DFT results

Within r2SCAN with HSE06 band edges, Ti at the Nb position in Nb9O25P (space group I-4, No. 82) (at (x, y, z) = (0.11, 0.22, -0.01), Wyckoff 8g) (remark: By its imaginary polar vibration the perfect crystal would distort at 0 K, and these numbers are for the undistorted form) is found to have a number of unpaired electrons (q = +2) of 1, a number of unpaired electrons (q = +1) of 0.00 and a number of unpaired electrons (q = -1) of 0.00.
Within r2SCAN with HSE06 band edges, interstitial Se in zinc-blende BeSe (space group F-43m) is found to have a number of unpaired electrons (q = +2) of 0.00, a number of unpaired electrons (q = +1) of 1 and a number of unpaired electrons (q = 0) of 0.00.
As on S's site in Al5As3S3 (space group Pmm2) (site 2h at 0.5 0.34 0.27) was studied in r2SCAN with HSE06 band edges, where its number of unpaired electrons (q = 0) equals 1 and its number of unpaired electrons (q = -1) equals 0.00.
Within r2SCAN with HSE06 band edges, Si vacancy in Be2GeSiAs4 (space group I-4) is found to have a number of unpaired electrons (q = +1) of 1 and a number of unpaired electrons (q = 0) of 0.00.